When Si2Cl6 adsorbed on a-SiO<sub>2</sub> slab with 4.1 surface OH per nm² (10 Pa gas pressure, 1.45 nm² cell) is calculated with transition-state theory on HSE06-D3(BJ)//r2SCAN+rVV10 (remark: not checked against measurements; one patch of a glass that a learned potential made; the slab has a lower form), the log10(θ) at adsorption-desorption equilibrium for the intact molecule, 250 °C, reactions ignored is -4.6.
When bis(cyclopentadienyl)dimethylhafnium adsorbed on a full inhibitor layer of acetylacetone (enol) (bound by Hacac → C5H7O2* + ½ H2; 2.7 per nm²) on clean W(110) (10 Pa gas pressure, 1.48 nm² cell) is calculated with transition-state theory on r2SCAN+rVV10 (remark: not checked against measurements; with estimated vibrations), the log10(θ) at adsorption-desorption equilibrium for the intact molecule, 250 °C, reactions ignored is -8.2.
We ran transition-state theory on HSE06-D3(BJ)//r2SCAN+rVV10 on MoO2Br2 adsorbed on β-phase Si<sub>3</sub>N<sub>4</sub>(0001) covered by 6.0 OH and 6.0 NH per nm² (10 Pa gas pressure, 1.50 nm² cell) (remark: not checked against measurements; the slab has a lower form) and found that its log10(θ) at adsorption-desorption equilibrium for the intact molecule, 250 °C, reactions ignored is -5.8.
When H2O adsorbed on a full inhibitor layer of butanethiol (bound by BuSH → C4H9S* + ½ H2; 5.7 per nm²) on clean Ru(0001) (10 Pa gas pressure, 1.57 nm² cell) is calculated with transition-state theory on r2SCAN+rVV10 (remark: this method missed its lab check on layers' densities and losses), the log10(θ) at adsorption-desorption equilibrium for the intact molecule, 250 °C, reactions ignored is -9.6.